Calculated properties

Within PET-OMat-S (machine-learned potential), Ti4AuSiN2 (P-6m2, No. 187) is found to have a formation energy from the elements of -1.2 eV/atom.
Within GGA-PBEsol, MgScCuAg3 (R3m, No. 160) is found to have a formation energy from the elements of -0.1 eV/atom.